monoclinic HfO2 (P21/c), Pd on Hf's site, charge -1, spin 1/2, about C1 symmetry, nucleus: O with 3 Hf at 2.14 to 2.25 Å and 1 Pd at 2.16 Å, 2.16 Å from the atom with the most spin | PBEsol on HSE06 geometries | isotropic ¹⁷O hyperfine coupling a -10.1 MHz | axial ¹⁷O hyperfine coupling b (A∥ = a + 2b) -3.77 MHz | quadrupole coupling eQVzz/h of ¹⁷O -3.32 MHz | net spin on the atom (in its Voronoi cell) 0.021 electrons
alpha-Al2O3 (R-3c), Ge on Al's site next to Mg on Al's site, charge -1, spin 1/2, about C3 symmetry, nucleus: O with 3 Al at 1.82 to 1.94 Å and 1 Ge at 2.04 Å, 2.04 Å from the atom with the most spin, mean of 3 alike | PBEsol on HSE06 geometries (remark: this charge is never the stable one) | isotropic ¹⁷O hyperfine coupling a -119 MHz | axial ¹⁷O hyperfine coupling b (A∥ = a + 2b) -18.3 MHz | quadrupole coupling eQVzz/h of ¹⁷O 2.29 MHz | net spin on the atom (in its Voronoi cell) 0.118 electrons